Crystal & Space group & Case & Method & Remark & Result \\
\hline
pristine (-111) facet of m-ZrO2 & - & F atom (bonded to Xe) of intact adsorbed XeF2, 0.75 nm⁻² coverage & r2SCAN ΔSCF on r2SCAN+rVV10 geometries & not checked against measurements; at best metastable, as a reacted form is lower; less sure, as electrons probably drifted into a level that the hole pulls down & F 1s XPS chemical shift referenced to the F atom bonded to Xe in the free XeF2 molecule -1.00 eV; final-state contribution to the F 1s core-level shift relative to F bonded to Xe in gas-phase XeF2 -2.00 eV \\
clean amorphous Al2O3 surface & - & surface Al atom (bonded to 3 O, and to C of the adsorbate; level with the adsorbate-free surface's top heavy atom) beside intact adsorbed InMe3, 0.90 nm⁻² coverage & r2SCAN on r2SCAN+rVV10 geometries & one small patch, and a learned potential made the glass; partly dissociated, with a bond stretched by over 18%; at best metastable, as a reacted form is lower & Bader charge on Al in the ground state 2.44 e; net Bader charge of the core-ionized aluminum atom, core-hole charge included 2.79 e \\
cubic InAs & No. 216 & W replacing In, 1 × 10^20 defects per cm^3, each with charge +1 and 2 unpaired electrons, no phonon scattering by free carriers & HSE06 (partly with r2SCAN force constants) + T-matrix and Boltzmann transport & the same calculation in r2SCAN missed its lab check on dopants that give free carriers; the defect's scattering is probably a little low; leaves out scattering by the defect's spin or reorientation & lattice thermal conductivity at 300 K with a boundary scattering length of 20 nm 2.99 W/(m·K); lattice thermal conductivity at 300 K with a boundary scattering length of 100 nm 6.48 W/(m·K); lattice thermal conductivity at 300 K with a boundary scattering length of 1000 nm 13.1 W/(m·K) \\
Rh2Si (rhodium silicide) & No. 62 & Co2Si prototype, b < a < c setting, [100] tensile loading, other stresses relaxed to zero & DFT-r2SCAN & - & stored elastic energy at 15% elongation 59.8 meV/atom; stored elastic energy at 17.5% elongation 80.1 meV/atom; stored elastic energy at 18.8% elongation 90.9 meV/atom; stored elastic energy at 20% elongation 101.6 meV/atom; stored elastic energy at 22.5% elongation 121.4 meV/atom \\